{"formula": "aqueous [Au(C2O4)(H2O)]⁻", "case": "linear, singlet, ligand bound by 1 carboxyl O; ligand, in any protonation state: oxalate", "xc": "ωB97M-V/SMD//B3LYP-D4 with no outer waters", "IAO net charge q(Au) [e]": 0.54, "intrinsic atomic orbital charge on the oxalate ligand [e]": -1.72, "IAO-derived charge of the aquo ligand [e]": 0.18, "max q_IAO(H) [e]": 0.453}